Simulation summary

| Crystal | Space group | experimental value | Theory | Result |
|---|---|---|---|---|
| ScV2O6 | P21 | - | r2SCAN+U | mass per unit volume 4.21 g/cc; energy relative to competing phases 85 meV/atom |
| strontium zinc oxide SrZn₂O₃ | Immm | - | r2SCAN meta-GGA | mass per unit volume 5.98 g/cc; energy relative to competing phases 32 meV/atom; atomisation energy per atom 4.25 eV atom⁻¹ |
| zinc manganese selenide Zn₃MnSe₄ | P4̄3m | - | r2SCAN meta-GGA | mass per unit volume 5.03 g/cc; energy relative to competing phases 13 meV/atom; atomisation energy per atom 3.08 eV atom⁻¹ |
| Te₂Se | P6₃mc | - | r2SCAN+rVV10 | mass per unit volume 6.07 g/cc; energy relative to competing phases 56 meV/atom; atomisation energy per atom 2.53 eV atom⁻¹ |
| body-centered cubic W | - | density = 19.25 g/cm³ (bcc, 293 K, X-ray diffraction), cohesive energy = 8.8 eV per atom (heat of atomization) | r2SCAN meta-GGA | mass per unit volume 19.19 g/cc; energy relative to competing phases -1 meV/atom; atomisation energy per atom 7.97 eV atom⁻¹; DOS(E_F) 0.38 per eV per atom |
| silver zinc indium selenide AgZn₂InSe₄ | I4̄2m | - | r2SCAN meta-GGA | mass per unit volume 5.50 g/cc; energy relative to competing phases 16 meV/atom; atomisation energy per atom 2.97 eV atom⁻¹ |
| rock-salt ScAs | - | cohesive energy = 945 kJ/mol (heats of formation) | r2SCAN meta-GGA | mass per unit volume 4.85 g/cc; energy relative to competing phases -408 meV/atom; atomisation energy per atom 5.03 eV atom⁻¹; DOS(E_F) 0.11 per eV per atom |
| ZrCuGeAs | P4/nmm | - | r2SCAN meta-GGA | mass per unit volume 7.54 g/cc; energy relative to competing phases -2 meV/atom; atomisation energy per atom 4.74 eV atom⁻¹; DOS(E_F) 0.13 per eV per atom |
| Cu3TaSe3S | R3m | - | r2SCAN+D4 | mass per unit volume 6.11 g/cc; energy relative to competing phases -1 meV/atom |
| Sc₃As₂S | Immm | - | r2SCAN meta-GGA | mass per unit volume 4.47 g/cc; energy relative to competing phases -5 meV/atom; atomisation energy per atom 5.26 eV atom⁻¹; DOS(E_F) 0.28 per eV per atom |
| zirconium nitride Zr₇N₈ | P1̄ | - | r2SCAN meta-GGA | mass per unit volume 6.57 g/cc; energy relative to competing phases 3 meV/atom; atomisation energy per atom 7.09 eV atom⁻¹; DOS(E_F) 0.23 per eV per atom |
| Y2TeO6 | P212121 | - | r2SCAN meta-GGA | mass per unit volume 5.61 g/cc; energy relative to competing phases -120 meV/atom; atomisation energy per atom 5.85 eV atom⁻¹ |